β-Mo2N by r2SCAN → bulk elastic modulus 320 GPa [expt.: Mo2N (phase not stated): bulk modulus = 301 GPa]
Li3Co3Ga4 (P-3) by r2SCAN → bulk elastic modulus 47 GPa
Ag2BiIO6 (R3, no. 146) by r2SCAN+rVV10 → bulk elastic modulus 80 GPa
SrMgMo2N4 (P-3m1, no. 164) by r2SCAN → bulk elastic modulus 236 GPa
Ag2CoAlF7 (C2/c, no. 15) by r2SCAN+U → bulk elastic modulus 79 GPa
La2NiCoO6 (R-3, no. 148) by r2SCAN → bulk elastic modulus 184 GPa
W2Be2C3 (P6_3/mmc, no. 194) by r2SCAN → bulk elastic modulus 324 GPa
W2OsC (R-3m) by r2SCAN → bulk elastic modulus 349 GPa